Calculations on substitutional Ru on the Al site (Ru_Al) in alpha-Al2O3 [#167] (in its lowest form at each charge) with DD-r2SCAN (remark: not checked against measurements) yield a relaxation volume in charge state 0 of 6.5 Å³.
With r2SCAN+rVV10, we obtain for the etch step *TiF2 + HF(g) → *TiF2-F + H (on 1 O) (HF splitting its H-F bond; once the site has reacted with 2 HF) on pristine tetragonal SrTiO3(001) with TiO2 termination (1.21 nm² cell) (remark: the reference surface relaxed to a lower form) a zero-point correction to the activation barrier (from an intermediate) of -0.02 eV, a ZPE correction to the transition-state energy (vs. separated reactants) of 0.05 eV and a zero-point correction to the adsorption energy before reaction of 0.08 eV.